YZn12 deposited on Si(110) | r²SCAN | interface energy E_int 0.87 J m⁻²
K deposited on ZnS(110) | r²SCAN | interface energy E_int -1.82 J m⁻²
YIn on AlSb(001) | r²SCAN | interface energy E_int -0.34 J m⁻²
Y5Ge3 deposited on InAlAs2(001) | r²SCAN | interface energy E_int -0.55 J m⁻²
YRh5 deposited on AlGaAs2(001) | r²SCAN | interface energy E_int -0.38 J m⁻²
Pd3Pb on ZnS(001) | r²SCAN | interface energy E_int 1.11 J m⁻²
V on ZnS(110) | r²SCAN | interface energy E_int 0.10 J m⁻²
Nb3Ir deposited on Cd2SeTe(001) | r²SCAN | interface energy E_int 0.80 J m⁻²